DFT results

Task: estimate the r²SCAN+rVV10 result for the removal of one surface atom as SiH2(g) on silicon (110) surface, fully hydrogen-terminated with one H per top Si atom, after adsorbing 9.6 H per nm² (1.25 nm² supercell) (remark: not checked against measurements; a rebuilt layer, which a real surface needn't reach; an upper bound).
Answer: lowest-energy removal cost among the sites examined, any ligands taken off the surface 2.91 eV